Crystal	Space group	Theory	Remark	Result
Ba2AcIrO6	C2/m, monoclinic	r2SCAN shifted to the HSE06 gap	-	long-wavelength refractive index 2.26; optical dielectric constant 5.13; n(589 nm) 2.46; birefringence Δn at long wavelengths 0.124; optical anisotropy Δn (589 nm) 0.256; lowest photon energy with direct absorption coefficient α_dir ≥ 1 μm⁻¹ 1.53 eV
ScTiAl4	F-43m, cubic	DFT-r2SCAN	-	scandium 3d occupation number per atom 1.9; centre of gravity of the occupied Sc 3d states with respect to the Fermi energy -1.58 eV; titanium 3d occupation number per atom 2.9; centre of gravity of the occupied Ti 3d states with respect to the Fermi energy -1.12 eV; aluminum 3p occupation number per atom 2.4; centre of gravity of the occupied Al 3p states with respect to the Fermi energy -3.66 eV
MgAg	Pnma, orthorhombic	DFT-r2SCAN	-	Bader partial charge averaged over Mg sites 1.51 e; Bader partial charge averaged over Ag sites -1.51 e
MgMnAs	P4/nmm, tetragonal	DFT-r2SCAN	-	average Bader volume per Mg atom 6.4 Å³; average Bader volume per Mn atom 14.4 Å³; average Bader volume per As atom 31.1 Å³
Hf5Ge4	Pnma	DFT-r2SCAN	-	compression modulus 138 GPa
Rb2LiTlTe2	Ibam, orthorhombic	r2SCAN+rVV10	-	rubidium 4p occupation number per atom 6.0; rubidium 4p band centre (filled states only, valence band top at zero) -11.85 eV; thallium 6s occupation number per atom 1.9; thallium 6s band centre (filled states only, valence band top at zero) -5.18 eV; thallium 6p occupation number per atom 1.3; tellurium 5s occupation number per atom 1.8
Zr3N4	Pnma, orthorhombic	DFT-r2SCAN	-	zirconium 4d occupation number per atom 2.0; zirconium 4d band centre (filled states only, valence band top at zero) -3.32 eV; nitrogen 2p occupation number per atom 4.2; nitrogen 2p band centre (filled states only, valence band top at zero) -2.69 eV
LiAg2PdCl6	P1, triclinic	DFT-HSE06	-	largest absolute integrated magnetization in any Pd atomic sphere 0.57 μ_B; largest absolute integrated magnetization in any Cl atomic sphere 0.14 μ_B
NdSb	Fm-3m, cubic	r2SCAN+rVV10	-	Nd 5d PDOS at EF (states/eV/Nd atom) 0.12; Sb 5s PDOS at EF (states/eV/Sb atom) 0.00; Sb 5p PDOS at EF (states/eV/Sb atom) 0.10
RbTbZnTe3	Cmcm, orthorhombic	r2SCAN+rVV10	-	average Bader volume per Rb atom 29.0 Å³; average Bader volume per Tb atom 18.0 Å³; average Bader volume per Zn atom 16.4 Å³; average Bader volume per Te atom 46.6 Å³
IrPtGe2	P21/m, monoclinic	DFT-r2SCAN	-	E_form -0.45 eV atom⁻¹
Nd2(C2O4)(HPO3)2·4H2O	P-1, triclinic	r2SCAN shifted to the HSE06 gap	-	long-wavelength refractive index 1.59; optical dielectric constant 2.52; n(589 nm) 1.60; birefringence Δn at long wavelengths 0.101; optical anisotropy Δn (589 nm) 0.107; νd 61
La2MnPt4Sn3	P-4m2, tetragonal	DFT-r2SCAN	-	ρλ product along the least favorable axis 59.4 ×10⁻¹⁶ Ω m²
Co2Rh4Ir5	C2/m	DFT-r2SCAN	-	E_form 0.02 eV atom⁻¹
SrCuH3	Cmc21, orthorhombic	DFT-r2SCAN	-	Cu NQCC (absolute value) 5.14 MHz; highest-frequency Cu NQR line 2.72 MHz
LaSc3Te6	P21/m, monoclinic	r2SCAN+rVV10	-	Bader partial charge averaged over La sites 1.69 e; Bader partial charge averaged over Sc sites 1.69 e; Bader partial charge averaged over Te sites -1.13 e
HgCd2Te3	Cmc21, orthorhombic	r2SCAN+rVV10	-	Pugh's ductility index (B/G) 3.28; longitudinal speed of sound 3.05 km/s; shear sound velocity 1.42 km/s; vm 1.60 km/s; θD 146 K; minimum lattice thermal conductivity 0.31 W/m-K
Ta2S3	P21/m, monoclinic	DFT-r2SCAN	-	E_form -1.15 eV atom⁻¹
VPd4Al	P4/mmm	DFT-r2SCAN	-	reflectance (λ = 450 nm) 56 %; reflectance (λ = 550 nm) 61 %; reflectance (λ = 633 nm) 64 %; reflectance (λ = 650 nm) 65 %
Sc5Cu2Sb	I4/mcm, tetragonal	DFT-r2SCAN	-	Sc–Cu nearest-neighbor distance 2.71 Å; Sc–Sb nearest-neighbor distance 3.00 Å
BaMgAuZn2	Imm2, orthorhombic	DFT-r2SCAN	-	reflection dip wavelength λ_dip 510 nm; dip reflectance 54 %
Ir2Pt	I4/mmm, tetragonal	DFT-r2SCAN	-	reflectance (λ = 450 nm) 74 %; reflectance (λ = 550 nm) 74 %; reflectance (λ = 633 nm) 77 %; reflectance (λ = 650 nm) 78 %
BaNiAuGa2	P4/nmm, tetragonal	DFT-r2SCAN	-	average Bader volume per Ba atom 25.1 Å³; average Bader volume per Ni atom 17.1 Å³; average Bader volume per Au atom 27.9 Å³; average Bader volume per Ga atom 17.8 Å³
MgAuZn4	F-43m, cubic	DFT-r2SCAN	-	σ_abs/V for a small spherical nanoparticle in water at λ = 400–700 nm 7.3 μm²/μm³; σ_abs/V for a small spherical nanoparticle in water at λ = 700–1350 nm 2.6 μm²/μm³
double perovskite Cs2CuSbBr6	-	r2SCAN+rVV10	-	highest-frequency Br NQR line 120 MHz
TiTa4W	C2/m	DFT-r2SCAN	-	Ti 3d PDOS at EF (states/eV/Ti atom) 1.36; Ta 5d PDOS at EF (states/eV/Ta atom) 0.96; W 5d PDOS at EF (states/eV/W atom) 0.55
Nb5Mo4Co	P4/mmm, tetragonal	DFT-r2SCAN	-	hyperbolic bandwidth 0.00 eV; average interband ε₂ between 800 and 2500 nm 55
Y3CoGa5	P-62m, hexagonal	DFT-r2SCAN	-	EFG Vzz (Y) -4.29 ×10²¹ V/m²; electric field gradient asymmetry η at the yttrium nucleus 0.08; EFG Vzz (Co) 2.53 ×10²¹ V/m²; electric field gradient asymmetry η at the cobalt nucleus 0.00; Co NQCC (absolute value) 25.7 MHz; highest-frequency Co NQR line 5.50 MHz
Ca3Au4Ge2	C2/m, monoclinic	DFT-r2SCAN	-	G 28.6 GPa; elastic modulus 75.5 GPa; Poisson coefficient 0.32; ρ 8.92 g/cc; bulk modulus of elasticity 63.6 GPa; universal anisotropy index A^U 0.52
Y2W2O7	C2/m, monoclinic	r2SCAN+U	-	Bader partial charge averaged over Y sites 2.27 e; Bader partial charge averaged over W sites 2.48 e; Bader partial charge averaged over O sites -1.36 e
Ni5FeO4(BO3)2	Pmc21	r2SCAN+U	-	a-axis electron effective mass 0.75 m0; electron mass parallel to the c-axis 5.7 m0
Ti5ZnAl4	P4/mmm, tetragonal	DFT-r2SCAN	metallic, and in good metals electrons carry most of the heat	κel at 300 K from the Wiedemann–Franz relation 28 W/m-K; Pugh's ductility index (B/G) 1.54; longitudinal speed of sound 7.20 km/s; shear sound velocity 4.25 km/s; vm 4.71 km/s; θD 556 K; minimum lattice thermal conductivity 1.4 W/m-K